Crystal & System & Theory & Remark & Result \\
\hline
the reaction CH2C(O)CHC(C)O* → CHC(O)CHC(C)O* + H* on Mo(111) & - & harmonic transition-state theory on r²SCAN+rVV10//rev-vdW-DF2 & the same calculation in rev-vdW-DF2 missed its lab check on barriers & log10 of the forward rate constant in s⁻¹ (200 °C) 1.4; log10 of the forward rate constant in s⁻¹ (300 °C) 3.5; log10 of the forward rate constant in s⁻¹ (400 °C) 5.0; log10 of the backward rate constant in s⁻¹ (300 °C, per site at unit coverages) 2.9 \\
*CHNH → *CH + *NH on the Al-terminated (110) facet of Al₃Ti & - & harmonic transition-state theory on optB88-vdW//rev-vdW-DF2 & the same calculation in rev-vdW-DF2 missed its lab check on barriers & log10 of the forward rate constant in s⁻¹ (200 °C) 8.3; log10 of the forward rate constant in s⁻¹ (300 °C) 9.1; log10 of the forward rate constant in s⁻¹ (400 °C) 9.8; log10 of the backward rate constant in s⁻¹ (300 °C, per site at unit coverages) -2.0 \\
BOH* → OH* + B* on Ru(0001) & - & harmonic transition-state theory on RPBE//rev-vdW-DF2 & - & log10 of the forward rate constant in s⁻¹ (200 °C) -10.2; log10 of the forward rate constant in s⁻¹ (300 °C) -6.4; log10 of the forward rate constant in s⁻¹ (400 °C) -3.7; log10 of the backward rate constant in s⁻¹ (300 °C, per site at unit coverages) 6.2 \\
CH₃CH₂CH₃* → CH₃CH₂CH₂* + H* on Co(0001) & - & harmonic transition-state theory on optB88-vdW//rev-vdW-DF2 & the same calculation in rev-vdW-DF2 missed its lab check on barriers & log10 of the forward rate constant in s⁻¹ (200 °C) 3.2; log10 of the forward rate constant in s⁻¹ (300 °C) 4.7; log10 of the forward rate constant in s⁻¹ (400 °C) 5.8; log10 of the backward rate constant in s⁻¹ (300 °C, per site at unit coverages) 6.6; log10 of the reaction probability per collision from the gas (300 °C) -6.8 \\
the reaction Al(CH3)F* → AlF* + CH3* on Al-terminated γ-TiAl(110) & - & harmonic transition-state theory on rev-vdW-DF2 & this method missed its lab check on barriers; only an estimate, as no saddle converged & log10 of the forward rate constant in s⁻¹ (200 °C) 6.8; log10 of the forward rate constant in s⁻¹ (300 °C) 7.8; log10 of the forward rate constant in s⁻¹ (400 °C) 8.5; log10 of the backward rate constant in s⁻¹ (300 °C, per site at unit coverages) 12.0 \\
reaction AlH2(Me-amd)* → AlH(Me-amd)* + H* on Al/Ir-terminated IrAl(110) & Me-amd: N,N'-dimethylacetamidinate & harmonic transition-state theory on rev-vdW-DF2 & this method missed its lab check on barriers; a bond is so stretched that an adsorbate may be little more than its pieces & log10 of the forward rate constant in s⁻¹ (200 °C) 12.1; log10 of the forward rate constant in s⁻¹ (300 °C) 12.3; log10 of the forward rate constant in s⁻¹ (400 °C) 12.5; log10 of the backward rate constant in s⁻¹ (300 °C, per site at unit coverages) 10.3 \\
bond cleavage in adsorbed SiCl₂OC(CH₃)(CHC(CH₃)(O)) yielding the adsorbates SiClOC(CH₃)(CHC(CH₃)(O)) and Cl on the Si-terminated (011) facet of the MnP-type phase of RhSi (cell edges b < a < c) & - & harmonic transition-state theory on r²SCAN+rVV10//rev-vdW-DF2 & the same calculation in rev-vdW-DF2 missed its lab check on barriers & log10 of the forward rate constant in s⁻¹ (200 °C) 10.0; log10 of the forward rate constant in s⁻¹ (300 °C) 10.6; log10 of the forward rate constant in s⁻¹ (400 °C) 10.9; log10 of the backward rate constant in s⁻¹ (300 °C, per site at unit coverages) 4.5 \\
loss of one H atom from adsorbed CH₃CHCHC to the Al/Rh-terminated RhAl(110) surface, leaving CH₂CHCHC* and H* & - & harmonic transition-state theory on RPBE//rev-vdW-DF2 & the barrier may be far too high, as the path may not begin at the reactant's lowest pose & log10 of the forward rate constant in s⁻¹ (200 °C) 5.2; log10 of the forward rate constant in s⁻¹ (300 °C) 6.5; log10 of the forward rate constant in s⁻¹ (400 °C) 7.5; log10 of the backward rate constant in s⁻¹ (300 °C, per site at unit coverages) 7.5 \\